Simulation summary

Crystal & Space group & Case & observed & Method & Remark & Result \\
\hline
HfTiSe2Te2 & P2/m & - & - & LDA (VWN) & - & density of states within about 0.2 eV of the Fermi level 0.330 states/eV per atom \\
tetragonal SrCdO2 & P4/mmm & lattice parameters set to SrCuO2 values & - & MS-PBEl & - & density of states within about 0.2 eV of the Fermi level 0.149 states/eV per atom \\
Nb$_{2}$Si & I4/mcm & - & - & LDA (VWN) & - & density of states within about 0.2 eV of the Fermi level 0.702 states/eV per atom \\
Y$_{2}$ZnGa$_{3}$ & P3m1 & - & - & r²SCAN & - & density of states within about 0.2 eV of the Fermi level 0.468 states/eV per atom; Drude plasma energy (mean over directions) 4.057 eV; Drude plasma energy (in the basal plane) 4.144 eV; Drude plasma energy (along c) 3.876 eV; resistivity times mean free path, ρλ (mean over directions) 16.41 10⁻¹⁶ Ω m²; resistivity times mean free path, ρλ (in the basal plane) 16.34 10⁻¹⁶ Ω m² \\
YSi2 & P6/mmm & +3.6% uniaxial strain along [1-100], other dimensions held & - & SCAN+rVV10 & - & density of states within about 0.2 eV of the Fermi level 0.549 states/eV per atom; mean Fermi velocity 7.230 10⁵ m/s; uniaxial stress, positive in tension 2.833 GPa \\
Hf$_{5}$ZrGa$_{2}$N$_{2}$ & Amm2 & - & - & HSE & - & density of states within about 0.2 eV of the Fermi level 0.378 states/eV per atom \\
Ca$_{2}$Pd$_{3}$Au & R-3m & - & - & r²SCAN+SOC & - & density of states within about 0.2 eV of the Fermi level 0.417 states/eV per atom \\
La$_{3}$RuZn$_{2}$ & P4/mmm & -2.4% (001) biaxial strain, out-of-plane dimension fixed & - & OFR2 & - & density of states within about 0.2 eV of the Fermi level 0.999 states/eV per atom; energy relative to the unstrained cell 14.22 meV/atom; mean in-plane stress, positive in tension -3.554 GPa \\
Zr$_{3}$C$_{2}$N & I4/mmm & - & - & r²SCAN & - & density of states within about 0.2 eV of the Fermi level 0.208 states/eV per atom; shear modulus (Hill average) 184.1 GPa; Young's modulus (Hill average) 440.9 GPa; elastic constant C11 480.7 GPa; elastic constant C12 135.1 GPa; elastic constant C13 111.7 GPa \\
NiZnAs & P4/nmm & - & - & GGA-PBEsol & - & density of states within about 0.2 eV of the Fermi level 0.438 states/eV per atom; shear modulus (Hill average) 47.90 GPa; Young's modulus (Hill average) 126.7 GPa; elastic constant C11 180.9 GPa; elastic constant C12 71.69 GPa; elastic constant C13 84.85 GPa \\
ScZrGe$_{4}$ & F-43m & - & - & r²SCAN-L & - & density of states within about 0.2 eV of the Fermi level 0.893 states/eV per atom \\
YB$_{2}$ & C2/m & with the lattice vectors of YC$_{2}$ & - & r²SCAN & - & density of states within about 0.2 eV of the Fermi level 0.302 states/eV per atom; Drude plasma energy (mean over directions) 4.203 eV; resistivity times mean free path, ρλ (mean over directions) 16.38 10⁻¹⁶ Ω m² \\
TaPt$_{2}$S$_{3}$Se$_{3}$ & P3m1 & uniaxial [1-100] strain of -2.4% & - & r²SCAN+rVV10 & - & density of states within about 0.2 eV of the Fermi level 0.229 states/eV per atom \\
InAuSb2 & Pmm2 & - & - & mBEEF & doubtful: the cells may differ in a second way, such as a distortion that only some of them made, so their differences needn't come from the stated change & density of states within about 0.2 eV of the Fermi level 0.407 states/eV per atom; mean Fermi velocity 9.918 10⁵ m/s \\
TaInS$_{2}$ & P-6m2 & +2.4% [0001] uniaxial strain, lateral dimensions fixed & - & HSEsol & - & density of states within about 0.2 eV of the Fermi level 0.315 states/eV per atom; mean Fermi velocity 5.408 10⁵ m/s \\
Ca2AgMg & Amm2 & - & - & PBEsol+SOC & - & density of states within about 0.2 eV of the Fermi level 0.722 states/eV per atom \\
Be5Ti & P6/mmm & - & - & rMS-RPBEl & - & density of states within about 0.2 eV of the Fermi level 0.316 states/eV per atom \\
Zr$_{5}$Hg & P4/mmm & with the lattice vectors of Zr$_{5}$Zn & - & WC & - & density of states within about 0.2 eV of the Fermi level 1.289 states/eV per atom \\
HfTaGe & Ima2 & - & - & HSE & - & density of states within about 0.2 eV of the Fermi level 0.374 states/eV per atom \\
Ba2MgInZn2Ga4 & C222 & - & - & TASK & doubtful & density of states within about 0.2 eV of the Fermi level 0.355 states/eV per atom \\
Ca$_{2}$AuB & R3m & - & - & rev-vdW-DF2 & - & density of states within about 0.2 eV of the Fermi level 0.714 states/eV per atom; mean Fermi velocity 3.615 10⁵ m/s \\
Pb$_{3}$Ge$_{5}$ & Amm2 & - & - & GGA-PBEsol & - & density of states within about 0.2 eV of the Fermi level 0.207 states/eV per atom; shear modulus (Hill average) 17.08 GPa; Young's modulus (Hill average) 45.55 GPa; Poisson's ratio (Hill average) 0.334; longitudinal speed of sound in a polycrystal 3.129 km/s; transverse speed of sound in a polycrystal 1.564 km/s \\
Mg$_{3}$RhAg$_{2}$ & P4/mmm & - & - & DFT-LDA & - & density of states within about 0.2 eV of the Fermi level 0.287 states/eV per atom; shear modulus (Hill average) 44.02 GPa; Young's modulus (Hill average) 114.3 GPa; elastic constant C11 144.2 GPa; elastic constant C12 69.34 GPa; elastic constant C13 80.29 GPa \\
CoB & P-6m2 & - & - & DFT-LDA & - & density of states within about 0.2 eV of the Fermi level 0.393 states/eV per atom; mean Fermi velocity 2.321 10⁵ m/s \\
SnCSi & Imm2 & (001) in-plane biaxial strain of -1.2% & - & r²SCAN+SOC & - & density of states within about 0.2 eV of the Fermi level 0.191 states/eV per atom; energy relative to the unstrained cell 2.786 meV/atom; mean in-plane stress, positive in tension -2.242 GPa \\
B19 VPt & - & uniaxial [010] strain of -0.8% & - & HSE & - & density of states within about 0.2 eV of the Fermi level 0.740 states/eV per atom; mean Fermi velocity 4.230 10⁵ m/s; energy relative to the unstrained cell 1.465 meV/atom; uniaxial stress, positive in tension -4.136 GPa \\
SrRh$_{2}$B$_{2}$N & I4/mmm & pressure: 5 GPa & - & DFT-LDA & - & density of states within about 0.2 eV of the Fermi level 0.254 states/eV per atom \\
V$_{4}$NbB$_{4}$ & I4/m & - & - & r²SCAN & - & density of states within about 0.2 eV of the Fermi level 0.470 states/eV per atom \\
MnPd & Cmmm & - & MnPd (CuAuI type, P4/mmm): ordered moment 4.4 μB (for Mn, 298 K, neutron diffraction) & r²SCAN & not the ground state & density of states within about 0.2 eV of the Fermi level 0.411 states/eV per atom; spin polarisation near the Fermi level -32.62 %; largest spin moment on one atom 4.201 μB \\
MnPbSeTe & Pmn2$_{1}$ & - & - & PBEsol+SOC & not the ground state & density of states within about 0.2 eV of the Fermi level 0.110 states/eV per atom; largest spin moment on one atom 4.272 μB; largest orbital moment on one atom, in size 0.025 μB \\
CuSbS & Pmn21 & - & - & AM05 & - & density of states within about 0.2 eV of the Fermi level 0.340 states/eV per atom \\
MgLaNi2P2 & P-3m1 & -0.5% biaxial strain in the (11-20) plane & - & MS0 & - & density of states within about 0.2 eV of the Fermi level 0.427 states/eV per atom; energy relative to the unstrained cell 0.639 meV/atom; mean in-plane stress, positive in tension -1.217 GPa \\